the TaZrC (110) surface (space group C2/m) (thickness t = 12.1 Å) was studied in r2SCAN+SOC, where its electron work function equals 2.94 eV.

The (10-10) surface of RhCo (space group P-3m1) (4.5 Å film) was studied in DFT (r2SCAN) (remark: doubtful: this method may have relaxed the cell to another structure than the given one), where its E_surf equals 2.40 J/m^2.

Within DFT-PBEsol, the V2Ti2CN3 (11-20) surface (space group R-3m) (thickness t = 7.4 Å) is found to have a density of states within about 0.2 eV of the Fermi energy of 0.562 states/eV per atom.

ZrHfS6 (space group Pm) was studied in GLLB-SC, where its directional harmonic mean hole mass ⟨1/m_h*⟩⁻¹ equals 0.759 m0.

Within HISS, the Co5Rh4 (100) surface (space group I4/mmm) (thickness t = 7.7 Å) (remark: doubtful) is found to have an electron work function of 4.31 eV.

ZrHfSbAs (space group P-3m1) was studied in PET-MAD-S 1.6 (machine-learned potential), where its average volume per atom equals 22.0 A^3/atom.

the Ga2Y4O (100) surface (space group I4/mmm) (thickness t = 6.7 Å) was studied in r2SCAN+D3(BJ), where its density of states within about 0.2 eV of the Fermi energy equals 0.940 states/eV per atom.

Within PET-MAD-S 1.6 (machine-learned potential), GaInSrS4 (space group I222) is found to have an enthalpy of mixing ΔH_mix from the I422 end members SrIn2S4 and SrGa2S4 of 2.277 meV atom⁻¹.

Bi4Ba10O3 (space group I4/mmm) was studied in vdW-DF3-opt2, where its density of states within about 0.4 eV of the Fermi energy equals 0.506 states/eV per atom.

In3Sc2YTe6 (space group C2/m) was studied in DFT (r2SCAN), where its average distance d_avg from Sc to the 6 nearest atoms equals 2.973 angstrom.

Within DFT (r2SCAN), the dimagnesium silicide (311) surface (space group Fm-3m) (thickness t = 17.2 Å) is found to have an ionization energy of 3.84 eV.

AlTa4Ge (space group I422) was studied in hybrid DFT (HSE06) (remark: doubtful: it includes the strain energy of another functional's geometry), where its enthalpy of formation equals -0.37 eV/atom.